Simulation summary

Formula; Symmetry; Functional; Result
VW6Mo5; Immm; r2SCAN; "V 3d electron count per atom (filled states) 3.9; V 3d-band center vs. EF (occupied states) -1.98 eV; W 5d electron count per atom (filled states) 4.8; W 5d-band center vs. EF (occupied states) -2.96 eV; Mo 4d electron count per atom (filled states) 5.2; Mo 4d-band center vs. EF (occupied states) -3.04 eV"
RbCaSb; P4/nmm; r²SCAN+rVV10 shifted to the HSE06 gap; "computed optical absorption onset relative to Eg 0.15 eV; threshold energy for direct absorption of 10 per micrometer 2.64 eV; absorption coefficient at 589 nm from direct transitions 0.00 per μm; ideal solar cell efficiency for a 0.5 μm thick absorber with direct absorption only 13.5 %"